According to r2SCAN-D4//ωB97X-D3(BJ), gaseous MoCl2(OMe)⁺ (triplet, cation of: dichloro(methoxo)molybdenum) (remark: the singlet is spin-contaminated, so the true gap is probably about twice this) has a singlet energy relative to the triplet (without ZPE) of 0.21 eV.
According to r2SCAN-D4//ωB97X-D3(BJ), gaseous Si(SiCl3)⁻ (triplet, anion of: (trichlorosilyl)silicon) (remark: the singlet is spin-contaminated, so the true gap is probably about twice this) has a singlet energy relative to the triplet (without ZPE) of 0.15 eV.
According to ωB97M-V//ωB97X-D3(BJ), gaseous MoOS (name: oxosulfidomolybdenum) (remark: the singlet is spin-contaminated, so the true gap is probably about twice this) has a singlet energy relative to the triplet (without ZPE) of 0.24 eV.
At the PBE0-D3(BJ)//ωB97X-D3(BJ) level, gaseous Ni(OH)⁻ (triplet, anion of: hydroxonickel) (remark: the singlet is spin-contaminated, so the true gap is probably about twice this; a ground state's spin is unsure) shows a singlet energy relative to the triplet (without ZPE) of 0.27 eV.
At the r2SCAN-D4//ωB97X-D3(BJ) level, gaseous CrCp2 (name: bis(cyclopentadienyl)chromium) (remark: the singlet is spin-contaminated, so the true gap is probably about twice this) shows a singlet energy relative to the triplet (without ZPE) of 0.51 eV.
At the B2GP-PLYP-D3(BJ)//ωB97X-D3(BJ) level, gaseous Rh(NMe2) (name: (dimethylamido)rhodium) (remark: the singlet is spin-contaminated, so the true gap is probably about twice this) shows a singlet energy relative to the triplet (without ZPE) of 0.16 eV.
At the ωB97M-V//ωB97X-D3(BJ) level, gaseous MoCl3(PMe3)⁺ (triplet, cation of: trichloro(trimethylphosphine)molybdenum) (remark: the singlet is spin-contaminated, so the true gap is probably about twice this) shows a singlet energy relative to the triplet (without ZPE) of 0.35 eV.
At the ωB97M-V//ωB97X-D3(BJ) level, gaseous TiCl2(NMe2)⁻ (triplet, anion of: dichloro(dimethylamido)titanium) (remark: the singlet is spin-contaminated, so the true gap may differ much) shows a singlet energy relative to the triplet (without ZPE) of 0.17 eV.
At the r2SCAN-D4//ωB97X-D3(BJ) level, gaseous B(CO)⁻ (triplet, anion of: carbonylboron) (remark: the singlet is spin-contaminated, so the true gap is probably about twice this) shows a singlet energy relative to the triplet (without ZPE) of 0.16 eV.
According to PBE0-D3(BJ)//ωB97X-D3(BJ), gaseous TaI4⁻ (triplet, anion of: tantalum tetraiodide) (remark: the singlet is spin-contaminated, so the true gap is probably about twice this) has a singlet energy relative to the triplet (without ZPE) of 0.31 eV.
At the B2GP-PLYP-D3(BJ)//ωB97X-D3(BJ) level, gaseous TaHF⁺ (triplet, cation of: fluorohydridotantalum) (remark: the singlet is spin-contaminated, so the true gap is probably about twice this) shows a singlet energy relative to the triplet (without ZPE) of 0.26 eV.
At the ωB97M-V//ωB97X-D3(BJ) level, gaseous ZrCp(NMe2) (name: (cyclopentadienyl)(dimethylamido)zirconium) (remark: the singlet is spin-contaminated, so the true gap is probably about twice this) shows a singlet energy relative to the triplet (without ZPE) of 0.09 eV.
At the B2GP-PLYP-D3(BJ)//ωB97X-D3(BJ) level, gaseous TiF(NH2) (name: amidofluorotitanium) (remark: the singlet is spin-contaminated, so the true gap is probably about twice this) shows a singlet energy relative to the triplet (without ZPE) of 0.39 eV.
At the B2GP-PLYP-D3(BJ)//ωB97X-D3(BJ) level, gaseous Rh(PF3)⁺ (triplet, cation of: (trifluorophosphine)rhodium) (remark: the singlet is spin-contaminated, so the true gap is probably about twice this) shows a singlet energy relative to the triplet (without ZPE) of 0.29 eV.
At the r2SCAN-D4//ωB97X-D3(BJ) level, gaseous BH2⁻ (triplet, anion of: boron dihydride) (remark: a ground state's spin is unsure) shows a singlet energy relative to the triplet (without ZPE) of 0.18 eV.
According to B2GP-PLYP-D3(BJ)//ωB97X-D3(BJ), gaseous Se(iPr)⁺ (triplet, cation of: isopropylselenium) (remark: the singlet is spin-contaminated, so the true gap is probably about twice this) has a singlet energy relative to the triplet (without ZPE) of 0.42 eV.